Computed values

Calculations on ZnMoN2 (space group R3m) with r²SCAN yield a theoretical direct band gap of 1.81 eV.
Calculations on Hf4PtSi5 (space group No. 137) with r²SCAN yield a ρ of 10.44 g/cm³, an energy relative to competing phases of 177 meV atom⁻¹, a cohesive energy (E_coh) of 6.13 eV atom⁻¹ and an electronic density of states at the Fermi level N(EF) of 0.63 per eV per atom.
Calculations on the (11-20) surface of Mn2Cu3Ga (space group R-3m) with r²SCAN yield a surface energy σ of 1.69 J m⁻².
With r2SCAN+rVV10, we obtain for NaLiPdSe2 (space group No. 36) a volume per atom of 19.9 A^3/atom.
Calculations on Zr3Mo2Co2Si2 (space group P4/nmm) with r²SCAN (remark: the magnetic order is undecided) yield a max. atomic moment of 1.61 Bohr magnetons, a spontaneous magnetization of 0.19 T, a magnitude of the spin polarization at the Fermi level of 25 % and an energy by which FM order is favored over the best competing order of 0.0 meV per magnetic atom.
With r2SCAN+rVV10, we obtain for Au4S (space group P-1) a ρ of 14.25 g/cm³, an energy relative to competing phases of 41 meV atom⁻¹, a cohesive energy (E_coh) of 3.66 eV atom⁻¹ and an electronic density of states at the Fermi level N(EF) of 0.19 per eV per atom.
Calculations on AlZr2Se6 (space group No. 166) with r2SCAN+rVV10 (remark: the magnetic order is undecided) yield a max. atomic moment of 0.27 Bohr magnetons, a spontaneous magnetization of 0.05 T, a magnitude of the spin polarization at the Fermi level of 65 % and an energy by which FM order is favored over the best competing order of 0.0 meV per magnetic atom.
With r²SCAN, we obtain for MgZrWN4 (space group No. 91) (spin-paired calculation) a ρ of 6.96 g/cm³ and a cohesive energy (E_coh) of 6.03 eV atom⁻¹.
Calculations on CsPbVSe4 (space group No. 2) with r2SCAN+rVV10 yield a ρ of 5.18 g/cm³, an energy relative to competing phases of 2 meV atom⁻¹ and a cohesive energy (E_coh) of 3.73 eV atom⁻¹.
Calculations on Nb2WCoB3 (space group No. 63) with r²SCAN yield a shear modulus of 207 GPa and an E of 501 GPa.
Calculations on Ca2YP (space group No. 62) (spin-paired calculation) with r²SCAN yield a ρ of 2.84 g/cm³, a cohesive energy (E_coh) of 3.64 eV atom⁻¹ and an electronic density of states at the Fermi level N(EF) of 1.07 per eV per atom.
Calculations on CrAgGe2 (space group No. 12) with r²SCAN (remark: the magnetic order is undecided) yield a max. atomic moment of 2.32 Bohr magnetons, a spontaneous magnetization of 0.00 T and a magnitude of the spin polarization at the Fermi level of 0.00 %.
With r²SCAN, we obtain for Ag4RuO5 (space group No. 2) a volume per atom of 14.0 A^3/atom.
Calculations on U2IrZn3 (space group P63/mmc) with r²SCAN yield a bulk elastic modulus of 114 GPa.
With r²SCAN, we obtain for the SrAs3(001) surface (space group No. 12) a surface energy σ of 0.40 J m⁻².
With r2SCAN+rVV10, we obtain for the CdZnSnSb2Se(01-11) surface (space group No. 156) a surface energy σ of 0.56 J m⁻².
Calculations on Ti7B10C2 (space group No. 187) (partner: Ti(0001), face: (0 0 1)) with a learned potential, on a structure that it relaxed and DFT didn't yield a work of adhesion to Ti(0001) from a machine-learning potential (structure relaxed with the potential, not with DFT) of 8.58 J m⁻².
Calculations on YC (space group No. 12) with r2SCAN+rVV10 (remark: the magnetic order is undecided) yield a magnetic moment per atom of 0.09 μ_B/atom.
Calculations on ScBe4C2N (space group No. 11) with r²SCAN yield a shear modulus of 203 GPa and an E of 457 GPa.
Calculations on Sr3Al3N5 (space group No. 2) with HSE yield a volume per atom of 14.6 A^3/atom.
With r²SCAN, we obtain for CrBC (space group Pnma) (no spin) a ρ of 5.56 g/cm³, a cohesive energy (E_coh) of 5.67 eV atom⁻¹ and an electronic density of states at the Fermi level N(EF) of 0.396 per eV per atom.
Calculations on CuVMoI6 (space group No. 84) with r2SCAN+U+rVV10 yield a magnetic moment per atom of 0.00 μ_B/atom.
With r²SCAN, we obtain for Cu2HfO4 (space group No. 74) a volume per atom of 11.5 A^3/atom.
With r²SCAN, we obtain for the ZnZrN2(010) surface (space group No. 33) a surface energy σ of 1.63 J m⁻².